r2SCAN+rVV10 gives C16H40CuN14 in I4/m, tetragonal a bulk modulus B0 of 12 GPa.